MACE-MPA-0 (machine-learned potential) predicts that EuZn₂PAs (P3m1, #156) has a frequency of the lowest Γ-point optical mode (negative values denote imaginary frequencies) of 77.46 cm⁻¹.
DFT-PBEsol gives ordered GaP₀.₅As₀.₅ (Cm, #8) (uniaxial strain ∥ [001]: +1.6%) a cell parameter a of 14.50 Å, a unit-cell parameter b of 3.901 Å, a unit-cell parameter c of 9.489 Å, a ρ of 4.743 g/cm³, an average nearest-neighbour interatomic distance of 2.384 Å and a shortest Ga–neighbor distance in the first coordination shell of 2.348 Å.
DFT (r2SCAN) predicts that Ag5CuSn2 (Pm) (+2% uniaxial strain along [010]) (remark: doubtful) has a shortest Cu–neighbor distance in the first coordination shell of 2.769 Å and a longest Cu–X distance (X = first-shell neighbor) of 3.065 Å.
PBE+U predicts that Rb₂Bi₂Fe₂O₇ (P3̄m1, #164) has a V/N of 21.4 A^3/atom.
DFT-PBEsol predicts that In2GaN3 (Cm) (-1.5% biaxial strain in the (010) plane) has a longest In–X distance (X = first-shell neighbor) of 2.175 Å and a strain along the (010) plane normal of 1.316 %.
DFT-PBEsol gives a 2D sheet of ordered Hf₀.₅Ti₀.₅S₃ (isotropic in-plane strain of -1%) a hole conductivity effective mass (directional harmonic mean) of 0.390 m₀, a strain energy of 2.299 meV per atom and a mean in-plane stress (σxx + σyy)/2 (negative in compression) of -1.440 N/m.
PET-MAD-S 1.6 (machine-learned potential) gives Zn₂Hg₄S₃Te₃ (P3m1, #156) an elastic constant C44 of 14.35 GPa.
GW (G0W0 from PBE) predicts that cubic LiNbO₃ has a calculated minimum direct band gap of 3.567 eV. Experiment gives LiNbO3 (R3c) a smallest direct gap of 3.8 eV (single crystal, optical absorption).
DFT-PBE predicts that ReTe₂ (Pa3̄, #205) (remark: doubtful: it includes the strain energy of another functional's geometry) has an E_form of 0.35 eV atom⁻¹.
DFT (LDA) gives SnSO₅ (Pnma, #62) (in the unit cell of TiSO₅) a calculated E_gap of 0.87 eV.
DFT-PBEsol gives ordered Sn₀.₅Si₀.₅O₂ (P2₁, #4) an electron band mass of 0.53 m₀.
rigid-ion Morse (force field) predicts that cassiterite (SnO₂) (uniaxial strain ∥ [001]: -3%) has a strain energy of 12.44 meV per atom and a uniaxial stress (tension positive) of -11.19 GPa.